Task: estimate the DD-PBE0 on HSE06 geometries result for Nb on Zr's site next to a vacancy of O in monoclinic ZrO2 [P21/c] (charge 0, spin 1/2, on the O site with 4 Zr at a mean 2.21 Å, about C1 symmetry, nucleus: Zr with 7 O at 2.05 to 2.27 Å, 3.57 Å from the atom with the most spin).
Answer: Voronoi atomic spin population ρ 0.003 electrons

Task: estimate the r²SCAN on HSE06 geometries result for P on Si's site next to interstitial H in 3C-SiC [F-43m] (3C polytype, charge +1, spin 1/2, about C3v symmetry, nucleus: P with 1 H at 1.72 Å and 3 C at 1.77 Å, part of the defect and with the most spin) (remark: this charge is never the stable one).
Answer: Voronoi atomic spin population ρ 0.367 electrons

Task: estimate the r²SCAN on HSE06 geometries result for Al on Si's site next to interstitial H in HfSiO4 [I41/amd] (charge +1, spin 1/2, about C1 symmetry, nucleus: Si with 4 O at 1.62 to 1.63 Å, 3.43 Å from the atom with the most spin).
Answer: Voronoi atomic spin population ρ -0.001 electrons

Q: What does PBEsol on HSE06 geometries give for La on Hf's site next to Ti on Hf's site in HfZrO4 [Pc] (polar orthorhombic phase, Hf and Zr in alternate (001) planes, charge 0, spin 1/2, about C1 symmetry, nucleus: Hf with 7 O at 2.09 to 2.19 Å, 2.13 Å from the atom with the most spin) (remark: a lower, rearranged state exists)?
A: The Voronoi atomic spin population ρ is -0.006 electrons.

Task: estimate the r²SCAN on HSE06 geometries result for Ga on P's site in zinc-blende GaP [F-43m] (charge 0, spin 1, about C3v symmetry, nucleus: Ga with 3 P at 2.33 to 2.36 Å and 1 Ga at 2.50 Å, 2.5 Å from the atom with the most spin, mean of 3 alike) (remark: the ground state is unsure).
Answer: Voronoi atomic spin population ρ 0.195 electrons

Q: What does HSE06 give for a defect pair of Sb at a substitutional site and Au at a substitutional site in silicon (charge +1, spin 1/2, about Cs symmetry, nucleus: Si with 3 Si at 2.32 to 2.35 Å and 1 Au at 2.42 Å, with the most spin) (remark: the ground state is unsure)?
A: The Voronoi atomic spin population ρ is 0.263 electrons, the local s-channel spin population (PAW-sphere projection) is 0.011 electrons, the p-projected spin magnetization within the atom's PAW sphere is 0.105 electrons and the integrated d spin density inside the atomic PAW sphere is 0.001 electrons.

Q: What does HSE06 give for Cu at a substitutional site in germanium (at the measured lattice, charge -1, spin 1, about C3v symmetry, nucleus: Ge with 4 Ge at 2.44 to 2.45 Å, 3.96 Å from the atom with the most spin, mean of 3 alike) (remark: the ground state is unsure; probably depends on the cell's size; sensitive to the k-mesh)?
A: The Voronoi atomic spin population ρ is 0.018 electrons, the local s-channel spin population (PAW-sphere projection) is 0.001 electrons and the p-projected spin magnetization within the atom's PAW sphere is 0.011 electrons.

Q: What does HSE06 give for a defect pair of Nb incorporated on the Hf sublattice and C incorporated on the O sublattice in monoclinic hafnia [P2₁/c] (charge -2, spin 1/2, on the O site with 4 Hf at a mean 2.20 Å, about C1 symmetry, nucleus: Hf with 7 O at 2.05 to 2.27 Å, 3.43 Å from the atom with the most spin)?
A: The Voronoi atomic spin population ρ is 0.004 electrons and the integrated d spin density inside the atomic PAW sphere is 0.003 electrons.

Task: estimate the r²SCAN on HSE06 geometries result for a defect pair of H at an interstitial site and N incorporated on the O sublattice in A-lanthana (charge -1, spin 1/2, on the O site with 6 La at a mean 2.73 Å, about C3v symmetry, nucleus: La with 7 O at 2.30 to 2.78 Å, 4.6 Å from the atom with the most spin, mean of 3 alike) (remark: this charge is never the stable one).
Answer: Voronoi atomic spin population ρ 0.007 electrons

Q: What does DD-PBE0 on HSE06 geometries give for vanadium at an interstitial site in zinc-blende SiGe (an ordered alloy, charge +1, spin 2, about Td symmetry, nucleus: Si with 4 Ge at 2.40 Å, 9.91 Å from the atom with the most spin, mean of 12 alike) (remark: the ground state is unsure; a mean over unlike nuclei or directions)?
A: The Voronoi atomic spin population ρ is 0.002 electrons.

Q: What does DD-PBE0 on HSE06 geometries give for a defect pair of Hf incorporated on the Y sublattice and Hf incorporated on the Y sublattice in cubic yttria [Ia3̄] (charge -1, spin 1/2, on the Y site with 6 O at a mean 2.28 Å and the Y site with 6 O at a mean 2.28 Å, about C1 symmetry, nucleus: Y with 6 O at 2.27 to 2.39 Å, with the most spin)?
A: The Voronoi atomic spin population ρ is 0.171 electrons.

Task: estimate the r²SCAN on HSE06 geometries result for Cd incorporated on the Sn sublattice in tetragonal rutile stannic oxide (charge +1, spin 3/2, about C1 symmetry, nucleus: Sn with 6 O at 1.99 to 2.11 Å, 2.11 Å from the atom with the most spin).
Answer: Voronoi atomic spin population ρ -0.007 electrons

Task: estimate the DD-PBE0 on HSE06 geometries result for a defect pair of Mg incorporated on the Al sublattice and Hf incorporated on the Al sublattice in α-aluminum oxide (charge -1, spin 1/2, about C3 symmetry, nucleus: Hf with 6 O at 2.05 to 2.14 Å, part of the defect and with the most spin).
Answer: Voronoi atomic spin population ρ 0.633 electrons

Task: estimate the PBEsol on HSE06 geometries result for a defect pair of an As vacancy and Zn incorporated on the Ga sublattice in gallium(III) arsenide (charge +1, spin 1/2, about Cs symmetry, nucleus: Ga with 3 As at 2.45 to 2.46 Å, with the most spin) (remark: this charge is never the stable one).
Answer: Voronoi atomic spin population ρ 0.326 electrons